Task: estimate the PBEsol result for a sheet of SnSe (+2% biaxial strain in its plane) (remark: doubtful: the k-points may have missed a band edge, or a crossing of bands).
Answer: ionisation energy 4.49 eV

Q: What does PBE give for a freestanding sheet of GaTe?
A: The ionisation energy is 4.95 eV.